First-principles data

crystal & system & functional & remark & result \\
\hline
amorphous AlOF & ligand transfer F* + In(CH3)3 → CH3* + InF(CH3)2, which hands CH3 to a top Al atom (originally bonded to 4 F and 2 O), 1.39 nm² cell & RPBE//r2SCAN+rVV10 & not checked against measurements; one site of one small amorphous model; the starting site has a lower form & energy of the deepest well located, relative to the separated reactants -1.01 eV; ΔE from the most strongly bound state found to the isolated products 2.18 eV \\
single Hf atom adsorbed on Ag(111) & - & r2SCAN+rVV10 & functionals disagree on its spin & nearest Ag neighbor distance at the minimum-energy binding site 2.69 Å; perpendicular height over the clean surface's highest atom, in the most favorable site 1.98 Å; q$_{Bader}$ at the most stable adsorption site 0.95 e; absolute value of the Hirshfeld-projected spin moment on the adatom, most stable site 1.31 μB; hcp−fcc hollow-site energy difference -0.005 eV \\